DFT results

According to PET-OMat-S (machine-learned potential), orthorhombic CoCuInNi (space group Pmmm) (remark: doubtful: the cell and its end members may not have kept one structure) has an enthalpy of mixing ΔH_mix from the P4/mmm end members Ni2CuIn and Co2CuIn of 18.98 meV/atom.